First-principles data

r²SCAN gives Pb2HgSe2Te in #8 a frequency of the lowest Γ-point optical mode (negative values denote imaginary frequencies) of 29.87 1/cm. r²SCAN gives BeHg2Se2Te in #156 an arithmetic mean of the Voigt and Reuss shear moduli of 18.83 GPa, a VRH Young's modulus of 50.39 GPa, an elastic tensor component C11 of 75.13 GPa, an elastic tensor component C12 of 34.83 GPa, an elastic tensor component C13 of 37.12 GPa and an elastic tensor component C33 of 104.4 GPa.